Q: What does r2SCAN+rVV10 give for fluorinated monoclinic ZrO2(001), with 7.5 bridging F per nm², after replacing 0.9 O per nm² by 2 F each (1.07 nm² cell) (remark: a rebuilt layer, which a real surface needn't reach)?
A: The valence band maximum of the slab's upper half relative to vacuum is -8.57 eV and the lowest unoccupied state in the upper half of the slab, referenced to the vacuum level is -4.01 eV.

Q: What does r2SCAN+rVV10 give for I-for-H exchanged 4H-SiC(0001) (12.2 per nm²) starting from one H on every top Si (0.98 nm² supercell) (remark: a rebuilt layer, which a real surface needn't reach; on the hexagonally stacked one of this polytype's two terraces; this method missed its lab check on level shifts)?
A: The valence band maximum of the slab's upper half relative to vacuum is -5.72 eV and the lowest unoccupied state in the upper half of the slab, referenced to the vacuum level is -5.02 eV.

Q: What does r2SCAN+rVV10 give for the clean (2×2) adatom-reconstructed Si(111) surface, with rest atoms, after uptake of 2.6 Br atoms/nm² (1.53 nm² supercell) (remark: this method missed its lab check on level shifts)?
A: The valence band maximum of the slab's upper half relative to vacuum is -5.04 eV and the lowest unoccupied state in the upper half of the slab, referenced to the vacuum level is -4.54 eV.

Q: What does HSE06//r2SCAN+rVV10 give for a rearranged form of bare β-Si3N4(0001), after replacing 2.0 N per nm² by 3 Br each (1.50 nm² cell) (remark: a rebuilt layer, which a real surface needn't reach)?
A: The valence band maximum of the slab's upper half relative to vacuum is -7.58 eV and the lowest unoccupied state in the upper half of the slab, referenced to the vacuum level is -1.83 eV.

Q: What does HSE06//r2SCAN+rVV10 give for Ge(111) with a full H monolayer, one per outermost Ge, plus 14.4 adsorbed O per nm² (1.25 nm² supercell) (remark: a rebuilt layer, which a real surface needn't reach; r2SCAN+rVV10 missed its lab check on level shifts)?
A: The valence band maximum of the slab's upper half relative to vacuum is -6.39 eV and the lowest unoccupied state in the upper half of the slab, referenced to the vacuum level is -4.37 eV.